Within TASK, Nb4Pt [C2/m, #12] is found to have a density of states within about 0.2 eV of the Fermi level of 0.727 states/eV per atom.
a CaInO2Cl(100) slab [C2/m, #12] (21.6 Å film) was studied in HSE06, where its computed smallest direct gap equals 3.371 eV.